DFT results

We ran PET-OMat-S (machine-learned potential) on InGaAl2N4 (P-42m) (uniaxial [001] strain of +0.8%) and found that its volume per atom is 12.2 Å³ per atom.